Simulation summary

| Crystal | Symmetry | Case | Theory | Remark | Result |
|---|---|---|---|---|---|
| wurtzite AlN co-doped with Ca (4.17% of cation sites) and Ti (4.17% of cation sites) | - | stress-free, one quasi-random Al44Ca2Ti2N48 cell, uniform polarization reversal through the layered hexagonal structure | DFT-PBEsol | not checked against measurements | switching barrier 168.2 meV per formula unit; energy of the reversed state relative to the start, with the dopants left in place 4.7 meV per formula unit; spontaneous polarization (half the charge switched along c) 129.8 μC/cm² |
| gas-phase reaction SiCl3OCH(CH3)2 → SiCl3OCHCH3 + CH3 | - | - | RPBE//PBE0-D3(BJ) | not checked against measurements | reaction enthalpy at 298 K 319.7 kJ/mol |
| gas-phase protolysis Ru(C2H5)Cp(CO)2 + HI → RuCpI(CO)2 + C2H6 | - | - | ωB97M-V//ωB97X-D3(BJ) | this method missed its lab check on activation energies | activation enthalpy at 298 K (from separated reactants, singlet path) 60.5 kJ/mol |
| gaseous ZnMePh⁺ | - | doublet, cation of: methyl(phenyl)zinc | ωB97X-D3(BJ) | - | shortest Zn-C distance (center to ligand) 1.923 Å; longest Zn-C distance (center to ligand) 2.032 Å; C-Zn-C angle 179 degrees |
| HfZrO4 | Pc | Si on Hf's site next to a vacancy of Zr, polar orthorhombic phase, Hf and Zr in alternate (001) planes, charge -4, C1 symmetry, atom: the defect's Si, with 4 O and 1 Hf as neighbours | DFT-r2SCAN | - | single-atom (Einstein) wavenumber (stiffest axis, with all other atoms held) 744 cm-1; single-atom (Einstein) wavenumber (middle axis, with all other atoms held) 639 cm-1; single-atom (Einstein) wavenumber (softest axis, with all other atoms held) 527 cm-1 |
| α-alumina | - | Al vacancy (VAl), net spin 1 μB at charge -2 and 0 μB at charge -3 | HISS + one-dimensional multiphonon theory with HSE06 coupling | the carrier changes its orbital on the way; from an extrapolated curve; near or past the s-wave limit, so it only shows fast capture; depends on where the coupling is taken; such values missed their lab check badly, and real capture can be far faster | direct multiphonon capture cross-section at 300 K (hole capture at charge -3) 8.9e-14 cm² |
| InGaZnO4 (R3m) with Nb on 11.1% of the Ga sites (1.4×10²¹ cm⁻³) | - | crystal with Ga and Zn in separate layers, periodic array of neutral dopants, at the undoped r2SCAN lattice, a competing form, site symmetry m | DFT-r2SCAN | not checked against measurements | energy relative to the preferred form with site symmetry m 0.02 eV; mean nearest-neighbor distance of Nb 1.989 Å; shortest nearest-neighbor distance of Nb 1.914 Å; longest nearest-neighbor distance of Nb 2.074 Å; displacement of Nb from the lattice site 0.09 Å; magnetic moment per dopant 0.99 μB |
| O-vacancy defect in an a-In-Zn-O film composition of In:Zn = 1:2 (atomic) | - | 156-atom sample no. 6, Fermi level at the conduction band minimum, against ½O2 | DFT-HSE06 | a learned potential made the glass; not checked against measurements; the highest saddle's energy is only estimated | lowest formation energy plus long-range migration barrier (charge +2) 3.42 eV |